Calculated properties

AgSn₂InTe₄ (#10); PET-OMAD-S (machine-learned potential) (remark: without LO-TO splitting); highest Γ-point phonon frequency: 135 cm-1